DFT results

Li3AlH6 (R-3) by HSE06 → calculated VBM–CBM gap 4.70 eV
silver scandium selenide AgScSe2 (R3m, #160) by HSE06 → calculated VBM–CBM gap 1.73 eV
BaLaFeNbO6 (I-4, #82) by HSE06 → calculated VBM–CBM gap 2.48 eV
sodium calcium uranium selenide Na2CaUSe4 (P2/m, #10) by HSE06 → calculated VBM–CBM gap 2.24 eV